glassy Ga2O3, O atom (bonded to 3 Ga; 3.03 Å from the defect) at interstitial H (charge +1; as a hydroxyl; nearest metals Ga at 2.4 Å, Ga at 2.5 Å, Ga at 2.5 Å, Ga at 2.7 Å and Ga at 2.8 Å) by r²SCAN (remark: not checked against measurements; a learned potential made the glass; without the cell's charged background, about 0.2 eV higher per unit of positive charge; with the core hole its sign may differ) → O 1s XPS binding energy shift (initial-state approximation) referenced to the mean of all O sites in the defect-free film 0.29 eV, initial-state O 1s core-level binding energy shift relative to the same atom in the defect-free structure -0.31 eV
amorphous indium gallium zinc oxide with an atomic ratio of In:Ga:Zn = 1:2:1, O atom (bonded to 3 Ga; 3.13 Å from the defect) at interstitial H (charge -1; as H on metal; nearest metals Zn at 1.8 Å, In at 1.9 Å, Zn at 2.8 Å, Ga at 3.0 Å and Zn at 3.2 Å) by r²SCAN (remark: not checked against measurements; a learned potential made the glass; usually not the lowest form at this charge; includes a lasting rearrangement of the glass; without the cell's charged background, about 0.2 eV higher per unit of positive charge; with the core hole its sign may differ) → O 1s XPS binding energy shift (initial-state approximation) referenced to the mean of all O sites in the defect-free film 0.28 eV, initial-state O 1s core-level binding energy shift relative to the same atom in the defect-free structure -0.05 eV
gallium zinc oxide (amorphous, 1 Ga per 2 Zn), O atom (bonded to 1 Ga and 2 Zn; to 1 Ga and 3 Zn without the defect; 1.64 Å from the defect) at interstitial H (charge -1; as a hydroxyl; nearest metals Ga at 2.3 Å, Ga at 2.5 Å, Ga at 2.6 Å, Zn at 3.1 Å and Zn at 3.1 Å) by r²SCAN (remark: not checked against measurements; a learned potential made the glass; metals trap two of the electrons, and in HSE06 such forms are almost never as stable as charge +1; without the cell's charged background, about 0.2 eV higher per unit of positive charge; with the core hole its sign may differ) → O 1s XPS binding energy shift (initial-state approximation) referenced to the mean of all O sites in the defect-free film -0.27 eV, initial-state O 1s core-level binding energy shift relative to the same atom in the defect-free structure -1.31 eV
amorphous InGaZnO4 of low density (4.75 g/cm³), O atom (neighbours Zn at 1.89 Å (which has 4 O), In at 2.07 Å (5 O), In at 2.23 Å (5 O)), defect-free, quenched sample 6 by r²SCAN (remark: not checked against measurements; a learned potential made the glass) → O 1s XPS binding energy shift (initial-state approximation) referenced to the mean of all O sites in the defect-free film -0.58 eV